Calculated properties

AlIrPtAs [Pmn21] | PBEsol | DOS near E_F (about ±0.2 eV) 0.250 states/eV per atom
C11b WSi2, ε_[100] = -3%, uniaxial | WC | DOS near E_F (about ±0.2 eV) 0.113 states/eV per atom
CoFe2Mn [P3m1] | r2SCAN+rVV10 | DOS near E_F (about ±0.2 eV) 1.288 states/eV per atom | Fermi velocity averaged over the Fermi surface 2.812 10⁵ m/s
Ta2VTi2C5 [R-3m], +1.5% isotropic strain within the (0001) plane | MS2 | DOS near E_F (about ±0.2 eV) 0.355 states/eV per atom
Bi2Ca [Cmcm] | r2SCAN+rVV10 | DOS near E_F (about ±0.2 eV) 0.367 states/eV per atom
Ni2NH [P-4m2], at 16 GPa | PBE (remark: doubtful) | DOS near E_F (about ±0.2 eV) 0.193 states/eV per atom
fluorite-type SnO2 [Fm-3m] | PBEsol (remark: doubtful) | DOS near E_F (about ±0.2 eV) 0.014 states/eV per atom
ZrNiP2 [P4/nmm] | PBEsol | DOS near E_F (about ±0.2 eV) 0.401 states/eV per atom
Ti3TaSi4 [Pmmm] | SCAN | DOS near E_F (about ±0.2 eV) 0.523 states/eV per atom
Al5P3Sb2 [R3m], keeping the Al5P3As2 lattice | PBEsol | DOS near E_F (about ±0.2 eV) 0.075 states/eV per atom
Al2Ni [P-3m1] | LAK | DOS near E_F (about ±0.2 eV) 0.355 states/eV per atom | Fermi velocity averaged over the Fermi surface 6.633 10⁵ m/s
Ga4Ru3 [C2/m], -1% isotropic strain within the (100) plane | PBEsol | DOS near E_F (about ±0.2 eV) 0.747 states/eV per atom | elastic strain energy 1.275 meV atom⁻¹ | mean biaxial stress (tension positive) -1.346 GPa
PtCu6 [R-3m], -3% biaxial strain in the (0001) plane, other dimensions held | optB88-vdW | DOS near E_F (about ±0.2 eV) 0.303 states/eV per atom
WTaCN [Pmm2] | PBE+SOC | DOS near E_F (about ±0.2 eV) 0.095 states/eV per atom
TlAgAsCl [P3m1], at 2 GPa | rev-vdW-DF2 (remark: doubtful) | DOS near E_F (about ±0.2 eV) 0.604 states/eV per atom | Fermi velocity averaged over the Fermi surface 3.335 10⁵ m/s
PtTe2 [P-3m1] | WC | DOS near E_F (about ±0.2 eV) 0.419 states/eV per atom | Fermi velocity averaged over the Fermi surface 5.814 10⁵ m/s